Calculated properties

At the r²SCAN level, AlAs (F-43m, No. 216) (in shear on (111) along [-1-12], other stresses relaxed) shows an Al-As bond length (most elongated bond of this type) under a shear strain of 0% of 2.457 angstrom, an Al-As bond length (most elongated bond of this type) under a shear strain of 1.4% of 2.458 angstrom, an Al-As bond length (most elongated bond of this type) under a shear strain of 3.5% of 2.459 angstrom, an Al-As bond length (most elongated bond of this type) under a shear strain of 7% of 2.462 angstrom, an Al-As bond length (most elongated bond of this type) under a shear strain of 10.5% of 2.469 angstrom and an Al-As bond length (most elongated bond of this type) under a shear strain of 14% of 2.479 angstrom.